Simulation summary

With GW (G0W0@r2SCAN), we obtain for bismuth tungstate (C2/m) a calculated E<sub>g</sub> (direct) of 3.61 eV, a quasiparticle weight at the valence band maximum of 0.76, a quasiparticle weight at the conduction band minimum of 0.78, a calculated band gap in the presence of spin-orbit coupling of 3.24 eV and a calculated direct gap E<sub>g</sub>,dir with spin-orbit coupling included of 3.53 eV.
With HSE06 hybrid DFT, we obtain for Cd<sub>2</sub>Cs<sub>4</sub>PbSn (Amm2) a calculated E<sub>g</sub> (direct) of 0.62 eV, a calculated band gap in the presence of spin-orbit coupling of 0.62 eV and a calculated direct gap E<sub>g</sub>,dir with spin-orbit coupling included of 0.62 eV.